Computed values

Task: estimate the optB88-vdW//rev-vdW-DF2 result for HCOO adsorbed on Rh(100) (lateral cell area: 1.16 nm²).
Answer: integral formation energy per adsorbate at 8.6 nm⁻² coverage, vs. H2O(g), CH4(g) and H2(g) 1.38 eV and integral formation energy per adsorbate at 10.3 nm⁻² coverage, vs. H2O(g), CH4(g) and H2(g) 1.80 eV

Q: What does optB88-vdW//rev-vdW-DF2 give for an adlayer of iPr-amd on Al-terminated NiAl(100) (1.49 nm² cell, iPr-amd: N,N'-diisopropylacetamidinate) (remark: not checked against measurements)?
A: The integral formation energy per adsorbate at 0.7 nm⁻² coverage, vs. CH4(g), NH3(g) and H2(g) is 3.72 eV, the integral formation energy per adsorbate at 1.3 nm⁻² coverage, vs. CH4(g), NH3(g) and H2(g) is 3.70 eV and the integral formation energy per adsorbate at 2.0 nm⁻² coverage, vs. CH4(g), NH3(g) and H2(g) is 4.00 eV.

Q: What does r2SCAN+rVV10//rev-vdW-DF2 give for atomic P adlayer on the Al/Cu-terminated θ-CuAl2(101) surface (lateral cell area: 1.41 nm²) (remark: not checked against measurements; the surface itself rearranges)?
A: The integral formation energy per adsorbate at 6.4 nm⁻², PH3(g)/H2(g) references is -0.87 eV and the integral formation energy per adsorbate at 8.5 nm⁻², PH3(g)/H2(g) references is -0.72 eV.

Q: What does r2SCAN+rVV10//rev-vdW-DF2 give for an adlayer of atomic Ru on Al/Ru-terminated RuAl(110) (1.01 nm² cell) (remark: not checked against measurements; the slab's lower magnetic state isn't used)?
A: The average formation energy per adsorbed species at 1.0 per square nanometre, referred to solid ruthenium is 1.58 eV, the average formation energy per adsorbed species at 15.8 per square nanometre, referred to solid ruthenium is 0.48 eV and the average formation energy per adsorbed species at 16.8 per square nanometre, referred to solid ruthenium is 0.49 eV.

Q: What does optB88-vdW//rev-vdW-DF2 give for a CH overlayer on Al-terminated D023-ZrAl3(110) (lateral cell area: 1.47 nm²) (remark: not checked against measurements; lies above a mixture of thinner and denser layers in rev-vdW-DF2)?
A: The integral formation energy per adsorbate at 2.0 nm⁻², CH4(g)/H2(g) references is 1.24 eV.

Task: estimate the optB88-vdW//rev-vdW-DF2 result for Al-terminated Ni2Al3(10-11) with an adlayer of F atoms (lateral cell area: 1.21 nm²) (remark: not checked against measurements; the surface itself rearranges).
Answer: average formation energy per adsorbate with respect to F2 gas, 6.6 adsorbates/nm² -4.72 eV, average formation energy per adsorbate with respect to F2 gas, 8.3 adsorbates/nm² -4.72 eV, average formation energy per adsorbate with respect to F2 gas, 10.8 adsorbates/nm² -4.69 eV, average formation energy per adsorbate with respect to F2 gas, 12.4 adsorbates/nm² -4.67 eV and average formation energy per adsorbate with respect to F2 gas, 17.4 adsorbates/nm² -4.58 eV

Task: estimate the rev-vdW-DF2 result for an adlayer of CH3CH(CH2)CH3 on Al/Cu-terminated η2-CuAl(001) (axes b < c < a) (lateral cell area: 1.23 nm²) (remark: not checked against measurements; the surface itself rearranges; a forced packing, past saturation).
Answer: integral formation energy per adsorbate at 6.5 nm⁻², CH4(g)/H2(g) references 3.00 eV

Task: estimate the rev-vdW-DF2 result for SiF adsorbed on Ir(100) (lateral cell area: 1.19 nm²).
Answer: integral formation energy per adsorbate at 11.8 nm⁻² coverage, vs. HF(g), SiH4(g) and H2(g) -3.31 eV

Q: What does rev-vdW-DF2 give for an adlayer of atomic Ni on Ni/Si-terminated NiSi(010) (axes b < a < c) (lateral cell area: 1.16 nm²) (remark: not checked against measurements; the surface itself rearranges; lies above a mixture of thinner and denser layers in rev-vdW-DF2; may be far too high, as forms that rebuild the surface were set aside)?
A: The average formation energy per adsorbed species at 13.9 per square nanometre, referred to solid nickel is -0.07 eV.